DFT results

1. YScInN$_3$(11$\bar{2}$0) surface (P3m1), t$_{film}$ = 8.4 Å: PBE calculated band gap E$_g$ 0.76 eV
2. CoCu (C2/m): PET-OMat-S (machine-learned potential) shear modulus (VRH average) 56.13 GPa, Hill Young's modulus E$_H$ 151.6 GPa
3. Li$_3$Ag (P6$_3$/mmc), copper incorporated on the lithium sublattice ($\mathrm{Cu_{Li}}$), substituted fraction x = 1/18: PBE D(E) averaged from about 0.4 eV below to about 0.4 eV above E$_F$ 0.336 states/eV per atom
4. rhombohedral LiNbO$_3$ (R3c): MACE-MPA-0 (machine-learned potential) C$_{44}$ 32.89 GPa, ν$_H$ 0.302, longitudinal wave speed c$_L$ in a polycrystal 5.877 km s⁻¹, isotropic aggregate V$_S$ 3.131 km s⁻¹, elastic-constant Debye temperature T$_D$ 465.7 K [experimental value: C44 60 GPa (single crystal), Poisson's ratio 0.25, longitudinal speed of sound 7.4 km/s, transverse speed of sound 3600 m/s (single crystal, quasi-shear wave, about 5 deg from Z axis in Y-Z plane), Debye temperature 569.2 K (293 K, from elastic constants, Hill average from single-crystal elastic constants, resonance)]
5. rock-salt NaCl (Fm-3m): HSE06@PBE calculated band gap E$_g$ 6.50 eV [experimental value: band gap 8.4 eV (rocksalt, 80 K, direct, Γ15(3/2)-Γ1 interband threshold, optical absorption)]
6. ordered AlP$_{0.2}$As$_{0.8}$(11$\bar{2}$0) surface (R3m), t$_{film}$ = 4.0 Å: MS2 (remark: doubtful: it includes the strain energy of another functional's geometry) surface formation energy 0.74 J/m2
7. Ce$_2$NAs (R$\bar{3}$m): PET-OMat-S (machine-learned potential) shear modulus (VRH average) 48.58 GPa, Hill Young's modulus E$_H$ 124.8 GPa, C$_{11}$ 148.6 GPa, C$_{12}$ 63.83 GPa, C$_{13}$ 72.45 GPa, C$_{33}$ 156.7 GPa
8. Na$_4$Sb$_4$Se$_7$S (R3m): PW91 effective mass of electrons 0.18 m_0